Calculated properties

When HgCuRbF6 (F-43m) is calculated with DFT (r2SCAN), the average volume per atom is 16.0 Å³/atom.

We ran DFT (PBE) on V2CuS4 (Fd-3m) and found that its total magnetic moment per atom is 0.00 μB/atom.

When MoCuO4-III (P-1) is calculated with DFT (r2SCAN), the formation energy from the elements is -1.65 eV atom⁻¹. Measurements on it find a formation enthalpy of -1.63 eV/atom (298 K).

When Rb2Pb2O5 (C2/m) is calculated with r2SCAN+rVV10, the total magnetic moment per atom is 0.00 μB/atom.

We ran r2SCAN+rVV10, harmonic on WMg2Te2Cl4 (R3m) and found that its minimum optical phonon frequency at q = 0 (r2SCAN, imaginary given as negative) is 19 cm-1, its largest vibrational wavenumber at the Brillouin-zone centre (r2SCAN, LO shift omitted) is 411 cm-1, its lowest cell-doubling phonon frequency (r2SCAN, negative if imaginary) is 8 cm-1, its phonon ω_min (r2SCAN, negative if imaginary, else 0) is 0 cm-1, its ω_max (r2SCAN) is 411 cm-1 and its ⟨ωph⟩ (r2SCAN) is 187 cm-1.

We ran r2SCAN, of the electrons alone, at long wavelengths on BeCO3 (I-4) and found that its refraction index is 1.488 and its birefringence δ is 0.087.

When MgY4H6 (I4/mmm) is calculated with DFT (r2SCAN), the calculated band gap is 0.00 eV.

We ran r2SCAN+U on ZnCo4O5 (I-4) and found that its total magnetic moment per atom is 0.00 μB/atom.